DFT results

Ge4Ta3Zr2(1 0 2) surface (P21/c) | r2SCAN meta-GGA | workfunction: 4.3 eV
NiSn(10-10) surface (P63/mmc), treated as non-magnetic | r2SCAN meta-GGA | workfunction: 4.4 eV
N2Y3(01-18) surface (R-3m) | r2SCAN+D4 | workfunction: 2.3 eV
B2La3N4(1 1 0) surface (Immm) | r2SCAN+rVV10 | workfunction: 2.3 eV
Mg2Rh3Si(0 1 0) surface (Cmmm) | r2SCAN meta-GGA | workfunction: 4.1 eV
Sc2Ta3Ge4 (P21/c), (11-3) surface | r2SCAN meta-GGA | workfunction: 3.6 eV
SmNi2Sn2 (P21/m), (102) surface, no spin | r2SCAN meta-GGA | workfunction: 4.1 eV
Ta2Co3Si (P63/mmc), (10-10) surface | r2SCAN meta-GGA | workfunction: 5.0 eV